Relaxed structures from a DFT study of these cases:
- Mo(CO)6 adsorbed on a full inhibitor layer of octylphosphonic acid (bound by OctPO3H2 → PC8H18O3* + ½ H2; 5.9 per nm²) on bare Mo(110)
- the reaction [C8H18O3P]* + Mo(CO)6 → [C8H18O3P]Mo(CO)5* + CO at a full inhibitor layer of octylphosphonic acid (bound by OctPO3H2 → PC8H18O3* + ½ H2; 5.9 per nm²) on bare Mo(110)
- the reaction Mo(CO)6 → Mo(CO)5* + CO* at a full inhibitor layer of octylphosphonic acid (bound by OctPO3H2 → PC8H18O3* + ½ H2; 5.9 per nm²) on bare Mo(110)
- Mo(CO)6 adsorbed on a full inhibitor layer of octylphosphonic acid (bound by OctPO3H2 → PC8H18O3* + ½ H2; 5.9 per nm²), less one molecule per cell, on bare Mo(110)
- the reaction Mo(CO)6 → Mo(CO)5* + CO* at a full inhibitor layer of octylphosphonic acid (bound by OctPO3H2 → PC8H18O3* + ½ H2; 5.9 per nm²), less one molecule per cell, on bare Mo(110)
- the reaction [C8H18O3P]* + Mo(CO)6 → [C8H18O3P]Mo(CO)5* + CO at a full inhibitor layer of octylphosphonic acid (bound by OctPO3H2 → PC8H18O3* + ½ H2; 5.9 per nm²), less one molecule per cell, on bare Mo(110)

They can include metastable forms and reference structures, such as a clean host or a free molecule. Learned potentials proposed many of the starting structures, and made any amorphous part.

A slab (C70H144Mo89O30P8), relaxed in r2SCAN+rVV10 with the first 44 atoms held:
341
Lattice="12.9631 0 0 -6.1003 11.8623 0 0 0 37.5" pbc="T T F"
Mo 6.482 0 6
Mo 9.15 0.539 6
Mo 11.819 1.078 6
Mo 1.525 1.618 6
Mo 4.194 2.157 6
Mo 6.863 2.696 6
Mo 9.532 3.235 6
Mo -0.762 3.774 6
Mo 1.906 4.314 6
Mo 4.575 4.853 6
Mo 7.244 5.392 6
Mo -3.05 5.931 6
Mo -0.381 6.47 6
Mo 2.288 7.01 6
Mo 4.957 7.549 6
Mo 7.625 8.088 6
Mo -2.669 8.627 6
Mo 0 9.166 6
Mo 2.669 9.706 6
Mo 5.338 10.245 6
Mo -4.957 10.784 6
Mo -2.288 11.323 6
Mo 0 0 8.223
Mo 2.669 0.539 8.223
Mo 5.338 1.078 8.223
Mo 8.007 1.618 8.223
Mo 10.676 2.157 8.223
Mo 0.381 2.696 8.223
Mo 3.05 3.235 8.223
Mo 5.719 3.774 8.223
Mo 8.388 4.314 8.223
Mo -1.906 4.853 8.223
Mo 0.763 5.392 8.223
Mo 3.431 5.931 8.223
Mo 6.1 6.47 8.223
Mo 8.769 7.01 8.223
Mo -1.525 7.549 8.223
Mo 1.144 8.088 8.223
Mo 3.813 8.627 8.223
Mo 6.482 9.166 8.223
Mo -3.813 9.706 8.223
Mo -1.144 10.245 8.223
Mo 1.525 10.784 8.223
Mo 4.194 11.323 8.223
Mo 11.814 1.086 10.446
Mo -2.675 8.621 10.438
Mo 2.667 9.7 10.441
Mo -2.283 11.333 10.438
Mo 0.392 11.855 10.427
Mo 9.161 0.543 10.465
Mo 1.526 1.616 10.463
Mo 4.182 2.151 10.469
Mo 6.864 2.714 10.456
Mo 9.532 3.247 10.455
Mo -0.755 3.774 10.461
Mo 1.893 4.317 10.462
Mo 4.579 4.847 10.468
Mo 7.239 5.393 10.463
Mo 9.913 5.925 10.454
Mo -0.385 6.472 10.452
Mo 2.291 6.999 10.466
Mo 4.959 7.543 10.501
Mo 7.615 8.091 10.451
Mo 0.006 9.165 10.454
Mo 5.337 10.229 10.467
Mo -4.962 10.798 10.461
Mo 5.331 1.039 12.513
Mo -3.832 9.735 12.49
Mo 8.079 1.575 12.581
Mo 10.644 2.202 12.627
Mo 0.342 2.667 12.647
Mo 3.034 3.204 12.568
Mo 8.336 4.258 12.614
Mo -1.913 4.928 12.624
Mo 0.725 5.42 12.638
Mo 6.062 6.46 12.611
Mo 8.808 7.007 12.605
Mo -1.597 7.616 12.57
Mo 1.168 8.116 12.637
Mo 3.766 8.609 12.635
Mo -1.064 10.257 12.584
Mo 1.461 10.809 12.586
Mo 4.222 11.287 12.606
Mo 6.862 11.845 12.577
Mo 2.696 0.534 12.729
Mo 5.788 3.74 12.654
Mo 3.461 5.837 12.677
Mo 6.553 9.174 12.743
O 5.582 2.275 14.42
O -1.46 8.921 14.428
O 7.79 0.169 14.456
O 3.062 2.019 14.55
O 6.301 7.849 14.471
O -3.502 10.892 14.478
O 6.966 10.656 14.594
O 0.74 5.516 14.747
O 3.827 8.239 14.747
O 0.144 2.525 14.848
O 10.557 2.487 14.804
O 3.254 5.275 14.832
O 8.79 6.79 14.771
O 4.097 11.358 14.848
O -2.058 5.298 14.869
O 0.949 8.34 14.891
H 9.306 3.495 14.987
O 8.652 4.267 14.994
H -2.091 11.613 15.236
P 4.394 1.872 15.304
P 9.495 5.588 15.371
H 8.526 8.304 15.411
P -4.694 10.527 15.393
P 5.116 7.865 15.458
P -0.442 8.491 15.504
H 1.959 9.413 15.503
P 2.711 11.507 15.477
H 11.257 0.2 15.606
P -1.139 2.278 15.637
P 1.937 5.231 15.627
H 4.415 5.857 15.584
H -1.076 6.397 15.581
H 1.237 3.212 15.676
O 4.537 0.377 15.791
O -4.476 9.104 16.006
O 5.06 6.441 16.113
O 2.256 10.158 16.109
O 11.799 0.828 16.207
O -0.938 7.174 16.195
O 1.754 3.824 16.292
H 1.555 0.724 16.514
H 5.695 9.912 16.486
H 9.166 1.678 16.649
H 4.567 3.825 16.61
H -0.147 10.584 16.585
H 2.428 7.264 16.709
C 4.419 2.769 16.848
H -0.852 4.308 16.785
C 8.777 0.697 16.93
C 5.294 8.967 16.859
C -0.501 9.605 16.907
C -4.707 11.56 16.863
H 7.711 0.83 17.144
C -1.17 3.312 17.101
C 2.033 6.305 17.053
H 4.255 9.174 17.14
H -1.569 9.703 17.127
H 3.405 2.684 17.244
H 7.298 5.314 17.175
C 9.403 5.805 17.161
H -5.734 11.537 17.228
H 9.344 6.889 17.309
H 10.741 3.387 17.397
H 0.998 6.48 17.358
H 6.438 2.584 17.608
H -2.627 5.483 17.621
H -2.717 11.341 17.698
H 8.331 4.031 17.778
C 8.184 5.118 17.79
H 7.117 8.315 17.807
C 5.422 2.306 17.905
H 3.87 5.562 17.916
H 1.289 8.897 17.888
H 4.433 11.752 17.898
H 5.398 1.214 17.998
H 0.688 2.637 17.97
C -3.756 11.196 18.004
C 6.062 8.443 18.065
C 9.501 0.134 18.156
C 2.84 5.751 18.224
C 0.255 9.124 18.15
C -0.338 2.832 18.287
H 5.68 7.454 18.339
H -3.874 10.136 18.257
H 2.421 4.791 18.541
H -0.194 8.192 18.511
H 2.921 11.061 18.461
H -0.738 1.886 18.664
H 0.629 11.112 18.894
H 2.184 1.243 18.995
H 9.883 2.086 18.983
H 0.025 4.833 18.992
H 6.266 10.388 18.971
H 5.07 4.029 19.141
H 3.233 7.69 19.065
C 2.068 0.181 19.244
C 7.916 5.597 19.212
H 7.784 6.682 19.192
C 9.501 1.114 19.322
C 5.08 2.939 19.251
C 5.932 9.382 19.257
C 0.252 10.153 19.276
C -0.326 3.875 19.399
C 2.845 6.717 19.397
H 1.019 0.058 19.544
H 4.052 2.659 19.522
H 6.957 5.185 19.548
H 4.871 9.487 19.522
H 8.471 1.294 19.65
H -0.778 10.337 19.6
H -1.354 4.05 19.742
H 1.814 6.901 19.723
H 9.949 5.673 19.945
H 4.016 0.056 20.14
H 7.04 2.858 20.127
H 2.127 9.547 20.142
H 11.367 0.458 20.169
C 8.979 5.261 20.249
H 7.782 8.853 20.209
H 1.583 3.375 20.253
H 9.109 4.172 20.312
H 4.717 6.106 20.255
C 6.017 2.554 20.383
C -3.123 11.699 20.416
C 10.337 0.638 20.503
H 6.039 1.461 20.488
C 6.716 8.915 20.472
C 1.094 9.72 20.472
C 0.541 3.478 20.585
C 3.67 6.218 20.571
H -3.167 10.617 20.604
H 6.41 7.893 20.73
H 0.732 8.75 20.838
H 3.862 11.529 20.847
H 0.239 2.484 20.939
H 3.332 5.213 20.854
H 10.711 2.596 21.312
H 1.426 11.696 21.262
H 0.782 5.461 21.396
H 6.82 10.839 21.425
H 2.695 1.662 21.522
H 8.508 6.908 21.538
H 3.933 8.143 21.486
H 5.611 4.278 21.599
C 8.608 5.82 21.617
C 1.095 10.715 21.626
C 2.643 0.581 21.702
C 10.347 1.622 21.665
C 5.632 3.188 21.713
C 0.47 4.466 21.742
C 6.555 9.809 21.69
C 3.606 7.137 21.779
H 7.614 5.447 21.899
H 1.604 0.375 21.987
H 9.315 1.791 21.999
H 4.606 2.895 21.975
H 5.498 9.84 21.984
H 0.068 10.852 21.984
H -0.575 4.569 22.058
H 2.56 7.246 22.096
H 3.015 10.179 22.448
H 12.237 1.056 22.527
H -2.375 5.869 22.458
H 4.601 0.457 22.576
H 7.596 3.104 22.58
H 2.369 3.977 22.632
H 5.493 6.565 22.631
H -4.505 9.354 22.576
C 9.593 5.493 22.728
C 11.193 1.17 22.847
H 9.69 4.405 22.825
C 1.979 10.292 22.794
C 3.568 0.217 22.856
C 6.571 2.818 22.852
C 1.317 4.054 22.938
C 7.4 9.356 22.872
H 6.583 1.728 22.974
C 4.446 6.655 22.951
H -2.557 10.992 23.016
H 7.154 8.316 23.117
H 1.672 9.298 23.142
H 10.87 0.172 23.168
H 4.132 5.643 23.235
H 1.024 3.045 23.257
H 8.356 0.398 23.611
H -1.512 3.124 23.698
H 1.49 6.016 23.8
H 4.63 8.591 23.849
H -5.554 11.269 23.84
H 3.262 2.011 23.998
C 11.131 2.129 24.029
H 6.198 4.562 24.044
H 9.116 7.18 23.966
C 1.944 11.27 23.961
C 1.209 5.006 24.123
C 9.178 6.09 24.066
C 7.231 10.223 24.111
C 3.232 0.928 24.161
C 6.211 3.475 24.178
C 4.375 7.573 24.164
H 10.085 2.237 24.342
H 8.165 5.749 24.311
O -0.571 8.529 24.313
H 0.907 11.382 24.302
H 2.2 0.696 24.447
H 0.161 5.066 24.439
H 6.188 10.177 24.447
H 5.188 3.195 24.455
H 3.34 7.621 24.522
H 3.865 10.735 24.816
H 0.067 1.607 24.936
H 6.326 7.048 24.941
H -3.763 9.843 24.93
H 5.207 0.804 25.044
H 8.19 3.409 25.049
H 3.125 4.495 25.003
H -1.828 6.088 24.98
C 2.823 10.844 25.128
C 11.977 1.693 25.217
C -2.839 5.737 25.201
C 4.174 0.551 25.294
C 7.17 3.108 25.3
C 2.076 4.579 25.301
C 5.296 7.14 25.295
C -4.81 9.821 25.25
H 10.183 4.657 25.357
C -0.405 8.455 25.443
H 7.18 2.029 25.478
H 2.503 9.877 25.523
H -1.962 11.338 25.491
H 11.657 0.718 25.592
H 7.937 8.807 25.595
H 1.762 3.606 25.686
H 4.998 6.168 25.698
H 2.792 11.569 25.943
H -1.052 2.409 26.039
H 2.026 5.294 26.124
H -3.155 6.191 26.143
H 5.288 7.855 26.119
H -4.908 10.489 26.108
H 3.924 1.068 26.223
H 6.902 3.597 26.239
O 2.955 7.798 27.432
C 1.835 8.021 27.402
O -0.591 5.203 27.522
C -0.466 6.338 27.495
Mo -0.184 8.375 27.487
C 0.161 10.402 27.497
O 0.371 11.525 27.509
C -2.205 8.664 27.725
O -3.323 8.803 27.911
C -0.029 8.352 29.534
O 0.056 8.343 30.672

A slab (C70H144Mo89O30P8), relaxed in r2SCAN+rVV10 with the first 44 atoms held:
341
Lattice="12.9631 0 0 -6.1003 11.8623 0 0 0 37.5" pbc="T T F"
Mo 6.482 0 6
Mo 9.15 0.539 6
Mo 11.819 1.078 6
Mo 1.525 1.618 6
Mo 4.194 2.157 6
Mo 6.863 2.696 6
Mo 9.532 3.235 6
Mo -0.762 3.774 6
Mo 1.906 4.314 6
Mo 4.575 4.853 6
Mo 7.244 5.392 6
Mo -3.05 5.931 6
Mo -0.381 6.47 6
Mo 2.288 7.01 6
Mo 4.957 7.549 6
Mo 7.625 8.088 6
Mo -2.669 8.627 6
Mo 0 9.166 6
Mo 2.669 9.706 6
Mo 5.338 10.245 6
Mo -4.957 10.784 6
Mo -2.288 11.323 6
Mo 0 0 8.223
Mo 2.669 0.539 8.223
Mo 5.338 1.078 8.223
Mo 8.007 1.618 8.223
Mo 10.676 2.157 8.223
Mo 0.381 2.696 8.223
Mo 3.05 3.235 8.223
Mo 5.719 3.774 8.223
Mo 8.388 4.314 8.223
Mo -1.906 4.853 8.223
Mo 0.763 5.392 8.223
Mo 3.431 5.931 8.223
Mo 6.1 6.47 8.223
Mo 8.769 7.01 8.223
Mo -1.525 7.549 8.223
Mo 1.144 8.088 8.223
Mo 3.813 8.627 8.223
Mo 6.482 9.166 8.223
Mo -3.813 9.706 8.223
Mo -1.144 10.245 8.223
Mo 1.525 10.784 8.223
Mo 4.194 11.323 8.223
Mo 11.814 1.087 10.446
Mo -2.675 8.621 10.437
Mo 2.667 9.701 10.44
Mo -2.283 11.333 10.437
Mo 0.392 11.855 10.426
Mo 9.161 0.542 10.465
Mo 1.526 1.617 10.462
Mo 4.182 2.151 10.468
Mo 6.864 2.713 10.455
Mo 9.532 3.247 10.454
Mo -0.755 3.774 10.461
Mo 1.893 4.318 10.46
Mo 4.58 4.848 10.468
Mo 7.239 5.393 10.462
Mo 9.913 5.925 10.453
Mo -0.386 6.473 10.451
Mo 2.291 6.999 10.465
Mo 4.959 7.544 10.5
Mo 7.615 8.091 10.451
Mo 0.006 9.164 10.452
Mo 5.337 10.229 10.467
Mo -4.962 10.799 10.461
Mo 5.33 1.038 12.513
Mo -3.832 9.737 12.49
Mo 8.079 1.575 12.58
Mo 10.643 2.202 12.626
Mo 0.342 2.667 12.647
Mo 3.033 3.205 12.565
Mo 8.336 4.26 12.613
Mo -1.913 4.927 12.622
Mo 0.725 5.421 12.637
Mo 6.06 6.459 12.611
Mo 8.808 7.007 12.605
Mo -1.599 7.615 12.568
Mo 1.165 8.115 12.635
Mo 3.766 8.611 12.633
Mo -1.062 10.258 12.583
Mo 1.461 10.809 12.585
Mo 4.222 11.287 12.605
Mo 6.863 11.847 12.576
Mo 2.697 0.535 12.729
Mo 5.789 3.739 12.652
Mo 3.462 5.839 12.677
Mo 6.554 9.173 12.743
O 5.582 2.277 14.419
O -1.462 8.921 14.423
O 7.787 0.17 14.454
O 3.062 2.023 14.548
O 6.299 7.85 14.472
O -3.502 10.895 14.479
O 6.968 10.655 14.594
O 0.737 5.517 14.746
O 3.825 8.245 14.745
O 0.143 2.525 14.848
O 10.555 2.485 14.803
O 3.251 5.28 14.833
O 8.79 6.789 14.77
O 4.094 11.359 14.847
O -2.059 5.295 14.866
O 0.947 8.339 14.888
H 9.303 3.494 14.988
O 8.65 4.266 14.997
H -2.092 11.619 15.239
P 4.393 1.877 15.304
P 9.495 5.588 15.37
H 8.528 8.303 15.409
P -4.694 10.527 15.394
P 5.114 7.872 15.458
P -0.444 8.493 15.5
H 1.961 9.414 15.503
P 2.708 11.509 15.476
H 11.257 0.198 15.605
P -1.14 2.276 15.636
P 1.934 5.233 15.627
H 4.41 5.864 15.589
H -1.071 6.398 15.58
H 1.233 3.214 15.676
O 4.534 0.384 15.795
O -4.475 9.103 16.005
O 5.053 6.449 16.118
O 2.253 10.16 16.109
O 11.799 0.826 16.205
O -0.942 7.176 16.192
O 1.75 3.827 16.292
H 1.551 0.722 16.519
H 5.687 9.922 16.484
H 9.159 1.683 16.643
H 4.57 3.835 16.603
H -0.149 10.587 16.575
H 2.424 7.267 16.708
C 4.42 2.78 16.845
H -0.857 4.306 16.785
C 8.772 0.702 16.926
C 5.29 8.977 16.858
C -0.505 9.61 16.899
C -4.708 11.557 16.866
H 7.705 0.833 17.137
C -1.175 3.31 17.1
C 2.027 6.309 17.052
H 4.249 9.18 17.137
H -1.574 9.711 17.116
H 3.406 2.698 17.242
H 7.297 5.343 17.175
C 9.407 5.81 17.16
H -5.735 11.53 17.231
H 9.362 6.895 17.304
H 10.735 3.383 17.393
H 0.992 6.486 17.355
H 6.439 2.596 17.606
H -2.626 5.478 17.621
H -2.718 11.346 17.703
H 8.315 4.051 17.787
C 8.18 5.141 17.791
H 7.113 8.34 17.814
C 5.423 2.32 17.904
H 3.862 5.57 17.923
H 1.28 8.9 17.888
H 4.427 11.766 17.901
H 5.397 1.229 18.001
H 0.681 2.637 17.974
C -3.756 11.194 18.008
C 6.056 8.457 18.067
C 0.245 9.131 18.146
C 9.493 0.144 18.155
C 2.83 5.757 18.226
C -0.346 2.83 18.288
H 5.682 7.464 18.337
H -3.869 10.133 18.257
H 2.412 4.796 18.542
H -0.207 8.202 18.509
H 2.917 11.069 18.459
H -0.746 1.883 18.663
H 0.626 11.12 18.883
H 2.168 1.238 19.002
H 9.866 2.098 18.983
H 0.013 4.83 18.994
H 6.233 10.403 18.978
H 5.069 4.048 19.134
H 3.217 7.696 19.068
C 2.061 0.175 19.25
C 5.08 2.958 19.247
C 7.917 5.631 19.21
H 7.8 6.718 19.184
C 9.484 1.125 19.32
C 5.909 9.393 19.26
C 0.242 10.165 19.267
C -0.341 3.872 19.4
C 2.828 6.723 19.399
H 1.013 0.043 19.55
H 4.052 2.678 19.519
H 6.951 5.234 19.547
H 4.845 9.486 19.52
H 8.451 1.303 19.64
H -0.789 10.355 19.585
H -1.37 4.048 19.737
H 1.795 6.906 19.719
H 9.948 5.691 19.954
H 4.009 0.073 20.15
H 7.038 2.891 20.133
H 2.11 9.555 20.147
H 11.345 0.472 20.179
H 7.76 8.884 20.221
H 1.563 3.371 20.264
H 9.094 4.196 20.317
C 8.972 5.286 20.252
H 4.696 6.114 20.267
C 6.016 2.578 20.383
C -3.128 11.7 20.422
C 10.313 0.651 20.506
H 6.046 1.485 20.485
C 6.692 8.932 20.478
C 1.075 9.731 20.47
C 0.52 3.477 20.59
C 3.648 6.226 20.577
H -3.156 10.616 20.606
H 6.397 7.906 20.732
H 0.708 8.763 20.835
H 3.837 11.541 20.849
H 0.215 2.485 20.946
H 3.309 5.221 20.86
H 10.681 2.609 21.318
H 1.411 11.708 21.258
H 0.763 5.462 21.396
H 6.769 10.855 21.437
H 2.661 1.654 21.535
H 8.501 6.937 21.538
H 3.907 8.151 21.493
H 5.586 4.295 21.603
C 8.597 5.848 21.618
C 1.071 10.729 21.621
C 2.624 0.572 21.71
C 10.314 1.636 21.668
C 5.618 3.205 21.713
C 0.445 4.469 21.744
C 6.514 9.821 21.698
C 3.577 7.146 21.785
H 7.599 5.479 21.893
H 1.586 0.35 21.99
H 9.28 1.805 21.994
H 4.593 2.9 21.968
H 5.455 9.84 21.986
H 0.041 10.872 21.97
H -0.602 4.578 22.053
H 2.53 7.255 22.095
H 12.196 1.065 22.543
H -2.394 5.902 22.48
H 2.981 10.186 22.462
H 4.58 0.474 22.595
H 7.575 3.144 22.598
H 2.337 3.972 22.645
H 5.46 6.574 22.646
H -4.545 9.383 22.593
C 9.572 5.518 22.735
H 9.675 4.429 22.825
C 1.942 10.303 22.797
C 3.548 0.217 22.868
C 11.151 1.184 22.857
C 6.552 2.839 22.856
C 1.283 4.059 22.946
C 7.357 9.374 22.883
H 6.581 1.748 22.968
C 4.411 6.664 22.961
H -2.561 10.992 23.023
H 7.121 8.331 23.124
H 1.628 9.31 23.142
H 10.822 0.188 23.179
H 4.095 5.651 23.242
H 0.981 3.055 23.271
H 8.324 0.407 23.618
H -1.546 3.138 23.704
H 1.469 6.026 23.793
H 4.588 8.6 23.861
H -5.62 11.284 23.856
H 3.214 2.002 24.015
C 11.086 2.147 24.035
H 9.065 7.189 23.983
C 1.9 11.281 23.963
H 6.142 4.564 24.066
C 1.179 5.021 24.124
C 9.139 6.1 24.075
C 7.173 10.236 24.123
C 3.193 0.918 24.173
C 6.168 3.475 24.185
C 4.334 7.581 24.174
H 10.038 2.264 24.339
H 8.129 5.745 24.307
O -0.622 8.591 24.342
H 0.859 11.402 24.29
H 2.161 0.674 24.447
H 5.146 3.177 24.447
H 0.129 5.092 24.435
H 3.296 7.627 24.529
H 6.129 10.18 24.453
H 3.805 10.735 24.845
H 0.011 1.613 24.96
H 3.085 4.494 25.013
H -1.876 6.12 25.008
H 6.282 7.059 24.958
H -3.822 9.873 24.952
H 5.161 0.807 25.075
H 8.136 3.432 25.087
C 2.759 10.848 25.142
C 11.919 1.708 25.231
C -2.882 5.75 25.214
C 4.128 0.545 25.313
C 7.118 3.107 25.316
C 2.037 4.596 25.308
C 5.251 7.149 25.309
C -4.87 9.839 25.266
H 10.157 4.669 25.357
H 7.146 2.026 25.475
C -0.454 8.498 25.471
H 2.429 9.881 25.529
H -2.001 11.33 25.505
H 11.588 0.737 25.607
H 7.885 8.822 25.606
H 1.709 3.632 25.703
H 4.952 6.176 25.709
H 2.72 11.571 25.959
H -1.111 2.427 26.05
H 1.995 5.321 26.123
H 5.238 7.863 26.133
H -4.98 10.502 26.126
H 3.864 1.055 26.242
H 9.749 6.185 26.16
H 6.825 3.573 26.259
C 1.785 8.055 27.432
O -0.624 5.219 27.523
C -0.506 6.355 27.504
O 2.908 7.838 27.454
Mo -0.236 8.394 27.514
C 0.099 10.422 27.54
O 0.304 11.546 27.558
C -2.259 8.672 27.745
O -3.38 8.803 27.918
C -0.09 8.353 29.561
O -0.017 8.336 30.7
